Calculated properties

## Ga2MgPt2 (1 0 2) [Pmmn, no. 59]
r2SCAN meta-GGA results
γ_surf: 1.06 J/m^2

## AuGdMg2 (0 0 1) [Cmcm, no. 63]
r2SCAN meta-GGA results
γ_surf: 1.03 J/m^2

## Ga16Sn7OsO32 [Cm], (010) surface
r2SCAN meta-GGA results
γ_surf: 0.77 J/m^2

## CuPb3Zr5 (11-20) [P6_3/mcm, no. 193]
r2SCAN+rVV10 results
γ_surf: 1.72 J/m^2

## Mg3Pd3Zn2 (1 1 2) [Immm, no. 71]
r2SCAN meta-GGA results
γ_surf: 1.27 J/m^2

## Sr2VCl6 [P21/c], (100) surface
r2SCAN meta-GGA results
γ_surf: 0.29 J/m^2

## dimolybdenum trioxide (Mo2O3) [R-3c, no. 167], (0001) face
r2SCAN+U+rVV10 results
γ_surf: 1.77 J/m^2

## AlB2-type titanium diboride (11-22)
r2SCAN meta-GGA results
γ_surf: 3.43 J/m^2

## cadmium indium selenide (CdIn2Se4) [I-42m, no. 121], (1 0 2) face
r2SCAN+rVV10 results
γ_surf: 0.59 J/m^2

## thallium antimony ditelluride (TlSbTe2) [R-3m, no. 166], (10-17) face
r2SCAN meta-GGA results
γ_surf: 0.20 J/m^2

## Ca3Au2Bi2 [Immm], (112) surface
r2SCAN meta-GGA results
γ_surf: 0.40 J/m^2

## HfAl2Ge [I4/mmm], (112) surface
r2SCAN+rVV10 results
γ_surf: 1.30 J/m^2

## Li2In2SiS6 [Cc], (110) surface
r2SCAN meta-GGA results
γ_surf: 0.38 J/m^2

## ZrAl3-type Pd3Tl [I4/mmm], (001) surface
r2SCAN meta-GGA results
γ_surf: 1.41 J/m^2

## BaLiSb (0 0 1) [P4/nmm, no. 129]
r2SCAN meta-GGA results
γ_surf: 0.34 J/m^2

## rubidium cadmium trichloride (RbCdCl3) [Pnma, no. 62], (0 1 2) face
r2SCAN+rVV10 results
γ_surf: 0.35 J/m^2

## Ni5O8 (0001) [R-3m, no. 166]
r2SCAN+U results
γ_surf: 1.01 J/m^2

## Pb15Tm8ZnSb8O48 [P1], (011) surface
r2SCAN meta-GGA results
γ_surf: 0.84 J/m^2

## Bi3OTe3 (21-31) [P6_3/m, no. 176]
r2SCAN+rVV10 results
γ_surf: 0.40 J/m^2

## ReSiTa (1 1 0) [Ima2, no. 46]
r2SCAN meta-GGA results
γ_surf: 2.60 J/m^2

## Ag2BaGeTe4 (0 1 1) [I222, no. 23]
r2SCAN meta-GGA results
remark: perhaps lowered by a distortion
γ_surf: 0.33 J/m^2

## Er2Si2O7 [P21/c], (001) surface
r2SCAN meta-GGA results
γ_surf: 1.50 J/m^2

## KAlTi3O8 [Cm], (001) surface
r2SCAN meta-GGA results
γ_surf: 0.94 J/m^2

## AuNb6Ta (2 0 1) [Pm-3, no. 200]
r2SCAN meta-GGA results
γ_surf: 2.39 J/m^2

## ScPtZn2 [Pmmn], (102) surface
r2SCAN meta-GGA results
remark: perhaps lowered by a distortion
γ_surf: 1.38 J/m^2

## Zr5N2 [C2/c], (311) surface
DFT (PBEsol) results
γ_surf: 2.22 J/m^2

## thortveitite-type indium digermanate (2 0 -1)
r2SCAN meta-GGA results
γ_surf: 1.11 J/m^2

## Cd8HgMg7Se12Te4 (0 1 2) [P1, no. 1]
r2SCAN meta-GGA results
γ_surf: 0.38 J/m^2

## Lu3Pt4 (41-50) [R-3, no. 148]
r2SCAN meta-GGA results
γ_surf: 1.44 J/m^2

## B3FeMo4 (1 1 2) [I4/mcm, no. 140]
r2SCAN meta-GGA results
γ_surf: 3.25 J/m^2

## Zr4PtGa [I422], (312) surface
r2SCAN meta-GGA results
γ_surf: 1.78 J/m^2

## Mo4Nb3Ti2 (21-33) [P-3m1, no. 164]
r2SCAN meta-GGA results
γ_surf: 2.77 J/m^2